subsurface H_i in CuAl2(001) (θ phase, Al termination), energetically most favourable site up to 2.15 Å into the slab, at 1.4 H atoms per square nanometre
functional: rev-vdW-DF2
lowest of the three vibrational frequencies of H (host atoms fixed): 715 cm⁻¹
vibrational wavenumber of H in the frozen host (intermediate mode of three): 749 cm⁻¹
vibrational wavenumber of H in the frozen host (highest of its three modes): 1356 cm⁻¹

subsurface H interstitial in NiSi(010) (Ni/Si termination), axes b < a < c, weakest-bound atom of a 10.4 H atoms/nm² adlayer (6 per cell), rest left on the surface, most stable site within 2.15 Å below the surface
functional: rev-vdW-DF2
lowest of the three vibrational frequencies of H (host atoms fixed): 646 cm⁻¹
vibrational wavenumber of H in the frozen host (intermediate mode of three): 1017 cm⁻¹
vibrational wavenumber of H in the frozen host (highest of its three modes): 1186 cm⁻¹